Simulation summary

| compound | system | method | remark | energy barrier ΔE for ferroelectric switching [meV per 4-atom cell] |
|---|---|---|---|---|
| an SnS-type monolayer of SiTe | uniform polarization reversal at fixed lattice | HSE06 on r2SCAN+rVV10 geometries | not checked against measurements; not at this method's own saddle | 120.90 |